DFT results

formula & symmetry & case & expt. & method & remark & result \\
\hline
SnCdSeTe & R3m & (11-20) surface, 4.3 Å film & - & PBEsol & - & average nearest-neighbor distance ⟨d$_{NN}$⟩ 2.668 Å; film thickness (nucleus to nucleus) 2.763 Å; minimum distance between any two atoms 2.601 Å \\
Si$_2$CGe & P$\bar{4}$m2 & neutral Si on the C site, pure-element reservoirs, 32-atom supercell & - & SCAN & doubtful: it includes the strain energy of another functional's geometry & defect formation enthalpy ΔH$_f$ -0.50 eV \\
WSTe & P$\bar{3}$m1 & As dopant on a Te site, -2.25% biaxial strain in the (0001) plane (indexed on the ordered cell), 1 in 8 & - & LDA & doubtful: it includes the strain energy of another functional's geometry & substitution energy 0.10 eV \\
beta-Sn & I41/amd & (100) surface, 11.7 Å film & Sn (I41/amd): mean surface energy 0.68 J/m² (polycrystal) & PBEsol & - & surface energy 0.52 J/m2 \\
YSc3Cu4 & Im-3m & - & - & PET-OMAD-S (machine-learned potential) & - & isotropic shear modulus μ (Hill approximation) 38.25 GPa; Hill-averaged Young's modulus 99.85 GPa; highest phonon frequency at q = 0 for the cell used in the calculation 213.5 cm-1; energy relative to the composition-weighted average of YCu and ScCu in their Pm$\bar{3}$m forms 22.48 meV atom⁻¹; Poisson's ratio (Voigt–Reuss–Hill average) 0.305; longitudinal wave speed c$_L$ in a polycrystal 4.896 km s⁻¹ \\
(001) NaCl-type CsBr surface & - & film 10.8 angstroms in thickness & - & PBEsol & - & average nearest-neighbor distance ⟨d$_{NN}$⟩ 3.570 Å; film thickness (nucleus to nucleus) 7.154 Å; minimum distance between any two atoms 3.564 Å \\
(11$\bar{2}$0) Li$_5$In$_4$ surface & P$\bar{3}$m1 & film 9.4 angstroms in thickness & - & PBEsol & - & N(E) within ~0.2 eV of E$_F$ 0.334 states/eV per atom \\
LiInO2 & I41/amd & (001) surface, 9.3 Å film & - & r2SCAN & - & ionisation energy 5.35 eV \\